Simulation summary

HISS predicts that orthorhombic Cd2Hg3S3Se2(010) [Imm2, No. 44] (8.5 Å thick film) has an ionization energy of 6.3 eV.

r2SCAN+SOC predicts that the (10-10) surface of YScN2 [R-3m] (3.8 Å film) has an ionization energy of 3.6 eV.

DFT (PBEsol) gives tetragonal Rb2PdH2(001) [I4/mmm, No. 139] (12.7 Å thick film) an ionization energy of 2.0 eV.

DFT (r2SCAN) gives trigonal MgCd2HgTe4(11-20) [P3m1, No. 156] (4.6 Å thick film) an ionization energy of 5.8 eV.

DFT (PBEsol) predicts that orthorhombic SnGe2Se2Te(110) [Cmc21, No. 36] (5.7 Å thick film) has an ionization energy of 4.3 eV.

TM predicts that cubic ThNiPb(110) [F-43m, No. 216] (13.9 Å thick film) has an ionization energy of 3.5 eV.

N12 gives rhombohedral KLiTlSb(11-20) [R3m, No. 160] (4.7 Å thick film) an ionization energy of 3.4 eV.

DFT (r2SCAN) predicts that cubic RhPSe(001) [P213, No. 198] (11.6 Å thick film) has an ionization energy of 5.2 eV.

DFT (PBEsol) predicts that the (10-10) facet of rhombohedral sodium azide (NaN3) [R-3m, No. 166] (10.5 Å thick film) has an ionization energy of 4.1 eV.

DFT (r2SCAN) gives beta-strontium cyanamide(10-10) (3.4 Å thick film) an ionization energy of 4.2 eV.

LDA+U gives the (010) facet of orthorhombic barium manganese fluoride (BaMnF4) [Cmc21, No. 36] (7.5 Å thick film) (remark: not the ground state) an ionization energy of 5.3 eV.

r2SCAN+rVV10 predicts that monoclinic RuBiSb(010) [P21/c, No. 14] (13.6 Å thick film) has an ionization energy of 4.6 eV.